First-principles data

Formula, Symmetry, System, Functional, Remark, Result
bixbyite diindium trioxide, -, "hafnium substituting for indium neighboring an indium vacancy defect, charge -1, spin 1/2, on the In site with 6 O at a mean 2.18 Å and the In site with 6 O at a mean 2.19 Å, about C1 symmetry, nucleus: Hf with 6 O at 1.97 to 2.24 Å, part of the defect, 5.39 Å from the atom with the most spin", HSE06, this charge is never the stable one, net spin on the atom (in its Voronoi cell) 0.000 electrons
antipolar orthorhombic (Pbca) ZrO2 with Ga on 3.12% of the cation sites and V on 3.12% of the cation sites, -, "stress-free, one quasi-random Zr30GaVO64 cell", HSE06 on r²SCAN+rVV10 geometries, not checked against measurements, highest filled level relative to the polar Pca21 phase's (aligned at the anions) -0.12 eV; lowest empty level relative to the polar Pca21 phase's (aligned at the anions) -0.15 eV
elemental tantalum (Ta), "Im-3m, No. 229", "cobalt replacing tantalum at the 71-degree mixed (1/2)⟨111⟩ dislocation, Burgers vector b = 1/2⟨111⟩, ξ = ⟨111⟩, glide on (110), linear defect density of 1 per 8.5 Å", r²SCAN on PBEsol geometries, this method missed its lab check, binding energy to the dislocation (positive if they attract) 0.91 eV
amorphous In-Ga mixed oxide with a molar In-to-Ga ratio of 1:2, -, "O atom (bonded to 3 Ga; 2.87 Å from the defect) at an O vacancy holding one H (charge +1; as H on metal; the missing O was bonded to 1 In and 3 Ga; nearest metals Ga at 1.9 Å, Ga at 1.9 Å, Ga at 2.2 Å, In at 2.3 Å and Ga at 3.4 Å)", r²SCAN, such values missed their lab check; a learned potential made the glass, quadrupole coupling C_Q of ¹⁷O -4.88 MHz; field-gradient asymmetry η 0.70
Ag, Fm-3m, "Cr migration by the vacancy mechanism, path: the lowest for long-range travel, on Ag's site, paired with a vacancy of Ag", PBEsol, a rival form or path lies close; this method missed its lab check, migration volume (positive if pressure raises the barrier) 2.9 Å³; slope of the migration barrier with tensile biaxial strain in the (111) plane (minimum over orientations) -30 meV/%; slope of the migration barrier with tensile biaxial strain in the (111) plane (maximum over orientations) -18 meV/%; slope of the migration barrier with tensile strain under uniaxial stress along [100] (minimum over orientations) -57 meV/%; slope of the migration barrier with tensile strain under uniaxial stress along [100] (maximum over orientations) 24 meV/%
amorphous phase of InGaZnO4 (270 K/ps quench), -, "O atom (bonded to 2 In and 2 Ga; 2.87 Å from the defect) at an O vacancy with one H 4.0 Å away (charge +1; as H on metal; the missing O was bonded to 1 In and 2 Zn; the metals nearest to the vacant site are Zn at 1.8 Å, In at 2.2 Å, Zn at 2.3 Å, In at 2.8 Å and Ga at 3.1 Å)", HSE06 on r²SCAN geometries, such values missed their lab check; a learned potential made the glass; includes a lasting rearrangement of the glass, quadrupole coupling C_Q of ¹⁷O 3.81 MHz
bare TiN (100) substrate, -, "C atom (in C9H24N3Zr; bonded to 3 H and N; one of 3 alike) of the adsorbed product of the step Zr(NEtMe)4 → Zr(NEtMe)3* + NEtMe*, surface concentration Γ = 0.86 nm⁻²", r²SCAN+rVV10, the product may have lower forms, shortest bond length C-H 1.09 Å; longest bond length C-H 1.10 Å; bond length C-N 1.46 Å; height above the adsorbate-free surface's top heavy atom 2.8 Å
bare (0001)-oriented cobalt surface, -, "surface Co atom (bonded to 9 Co, and to C of the adsorbate; level with the adsorbate-free surface's top heavy atom) beside intact adsorbed PhSH, surface concentration Γ = 1.19 nm⁻²", RPBE ΔSCF on r²SCAN+rVV10 geometries, "its lab check passed, but had no case like this; its calibration, in a metal, may not carry over; at best metastable, as a reacted form is lower; about the mean of a spin-split line", "core-level Co 2p3/2 binding energy (from the Fermi level, calibrated to one measured line) 778.16 eV"
N vacancy close to the GaN(1-100)/SiO2 interface, -, "0.5 Å from interface 1 on the GaN side, at a site with 3 Ga and 1 Si nearest neighbours", r²SCAN, one site in one model; a metastable level in HSE06; the defect moves or rebonds away from this site; includes a wider rearrangement of the stack; the same calculation in HSE06 missed its lab check, transition level above valence band of GaN (+3/+2) 1.38 eV
"substitutional hydrogen on an oxygen site, H_O, in amorphous indium tin zinc oxide (In:Sn:Zn = 4:1:1)", -, -, HISS, a learned potential made the glass; not checked against measurements, "standard deviation over sites of the reaction energy per H of filling the vacancy from H2 gas (charge 0 when empty and +1 when filled, Fermi level at the conduction band minimum) 0.35 eV; standard deviation over sites of the reaction energy per H of filling the vacancy from H2 gas (charge +2 when empty and +1 when filled, Fermi level at the conduction band minimum) 0.51 eV"
aqueous-phase scission of the silicon–oxygen bond in Si(OSiH3)(OH)2-OSiH3 (a molecular model for SiO2) by H3PO4, -, "3 additional explicit water molecules, 1 M etchant, associative mechanism", ωB97M-V/SMD//B3LYP-D4, this method missed its lab check, "Gibbs energy of the first transition state relative to the separated reactants (Si-O forms and H transfer, 25 °C) 53.5 kJ/mol"
a-Y2O3, -, "reaction Y-O + NH3 → Y-NH2 + H-O of one molecule with one Y-O bond, 3-bond average, typical sites", r²SCAN+rVV10, "barely checked against measurements; a learned potential made the glass; probably about 0.2 eV too low, to judge by coupled cluster on molecules; the search is unsure in glasses with a metal; many such bonds gave no path; at some sites the attacked bond doesn't fully break; at some sites it includes a lasting rearrangement of the glass", transition-state energy (relative to the free gas and the empty glass) 1.63 eV
Cl segregated to the coincidence interface between Ru(0001) and Ta-terminated TaN(0001) in the WC structure, -, "one impurity atom per 1.01 nm², near-coincidence match of 16:13 surface cells, in-plane rotation 13.9°, misfit accommodated by straining TaN 2.2% and 2.2%", r²SCAN, "not checked against measurements; an idealized interface, with no sites tried inside the TaN", segregation energy from a substitutional site in bulk Ru (negative if bound) (most stable site) -1.37 eV
shorted FeCAP made of (111)-oriented Pca21 ZrO2 and Ru(0001) electrodes, -, "6 cation planes thick, hcp Ru strained to fit the film, abrupt single-domain model, polarization counted from cubic fluorite, with 1 O removed for each outermost cation at its top interface, polarized toward the top interface", r²SCAN+rVV10, not checked against measurements, out-of-plane zero-field polarization of the structure in the film's middle (counted from cubic fluorite) 26.7 μC/cm²; electric displacement field in the film's middle 25.6 μC/cm²; out-of-plane strain in the film's middle (relative to the bulk at the same in-plane lattice) 0.3 %; mean out-of-plane polar cation-anion offset in the bulk 0.17 Å
amorphous In-Zn mixed oxide with a molar In-to-Zn ratio of 1:3, -, "O atom (bonded to 1 In and 3 Zn; 3.00 Å from the defect) at an O vacancy holding one H (charge -1; as H on metal; the missing O was bonded to 1 In and 3 Zn; nearest metals In at 1.5 Å, Zn at 1.8 Å, Zn at 1.9 Å, Zn at 2.2 Å and In at 3.3 Å)", r²SCAN, "such values missed their lab check; a learned potential made the glass; it may ionize in a larger cell; metals trap two of the electrons, and in HSE06 such forms are almost never as stable as charge +1", quadrupole coupling C_Q of ¹⁷O -2.64 MHz; field-gradient asymmetry η 0.47
diamond-cubic germanium, -, "substitutional sulfur impurity neighboring a substitutional tin impurity, at the measured lattice, charge +2, atom: Ge with 3 Ge at 2.45 to 2.46 Å and 1 S at 2.50 Å, 2.5 Å from the defect", HSE06 ΔSCF on r²SCAN geometries, such values missed their lab check; one k-point can split like atoms by about 0.3 eV, core-level Ge 2p binding-energy shift (relative to the perfect crystal) 1.12 eV